DFT results

crystal & space group & case & method & remark & result & measured \\
\hline
BP & Fmm2, #42 & - & rev-vdW-DF2 & - & calculated density 2.118 g/cc; mean distance to the closest neighbouring atom 1.852 Å; unit cell dimension a 3.214 Å; unit-cell parameter b 7.346 Å; lattice parameter c 5.552 Å; shortest B nearest-neighbor distance 1.852 Å & BP (F-43m): density = 2.89 g/cm³ \\
NaTaO2S & P4/mmm & - & PET-OMat-S (machine-learned potential) & without LO-TO splitting & highest Γ-point phonon frequency 484 cm^-1 & - \\
MoSn$_2$ & P6$_2$22, #180 & ε$_{biax}$ = -0.8% in the (0001) plane & DFT (PBEsol) & - & unit cell dimension a 5.137 Å; lattice parameter c 7.450 Å; calculated density 9.755 g/cc; mean distance to the closest neighbouring atom 2.887 Å; minimum first-shell distance around Sn 2.887 Å; maximum distance from Sn to its first-shell neighbors 3.008 Å & - \\
ZrTiN$_2$ & Cmmm, #65 & - & PET-MAD-S 1.6 (machine-learned potential) & - & mean atomic volume 11 Å³ per atom & - \\
WMoS$_3$Se & Cm, #8 & biaxially strained by +3% in the (100) plane, cell otherwise fixed & DFT-LDA & doubtful: the gap is so narrow that the bands may be inverted & effective mass of electrons 0.50 m0 & - \\
NiAs-type NiS & - & P63/mmc starting geometry & RPBE & doubtful: it includes the strain energy of another functional's geometry & relative energy vs. the P-3m1 polymorph 0.01 meV/atom & - \\
Pb2SbVO6 & Amm2 & +1.5% biaxial strain in the (100) plane & PET-MAD-S 1.6 (machine-learned potential) & - & mean atomic volume 18 Å³ per atom & - \\
InGe$_2$SbS$_5$ & - & nanosheet & HSE06 hybrid DFT & doubtful & ionization potential (IP) 5.7 eV & - \\
Cu$_2$InAlS$_4$ & I-4, #82 & - & BLYP+D3 & - & formation energy from the elements -1.0 eV atom⁻¹ & - \\
In5GaSe6 & - & sheet & r2SCAN meta-GGA & doubtful & ionization potential (IP) 6.2 eV & - \\
In$_2$SeS & - & nanosheet, in-plane uniaxial ε = +4%, ⊥ shortest lattice translation & r2SCAN meta-GGA & - & EA 4.5 eV & - \\
LaYAl$_2$O$_6$ & Imm2, #44 & - & r2SCAN meta-GGA & without LO-TO splitting & highest Γ-point phonon frequency 763 cm^-1 & - \\
CuBiSbCl & P3m1 & at 2 GPa & HSE06 hybrid DFT & - & theoretical lowest direct band-gap energy E$_{dir}$ 1.408 eV & - \\
TiVS$_4$ & P-3m1, #164 & ε$_{biax}$ = -2.4% in the (0001) plane & DFT-LDA & - & magnetization M 0.0 Bohr magnetons per atom & - \\
BeSO$_4$ & I-4, #82 & - & DFT-LDA & - & formation energy from the elements -2.2 eV atom⁻¹ & formation enthalpy = -1200.8 kJ/mol (tetragonal, 298 K) \\
Mg$_2$Pb & Fm-3m, #225 & P = 2 GPa & r2SCAN meta-GGA & doubtful: the gap is so narrow that the bands may be inverted & effective mass of electrons 0.24 m0 & Mg2Pb (Fm-3m) at ambient pressure: electron mass = 0.04 m_e \\